## RhNi2S4 (Imma)
r²SCAN results
EFG V_zz (Rh): -4.36 ×10²¹ V/m²
EFG asymmetry parameter η at the Rh site: 0.07